DFT results

## CHCCHCCH adsorbed on Ru(0001)
rev-vdW-DF2 results
shortest bond from adsorbate C to surface Ru: 2.03 Å
longest C-H bond length within the adsorbate: 1.10 Å
longest C-C bond length within the adsorbate: 1.43 Å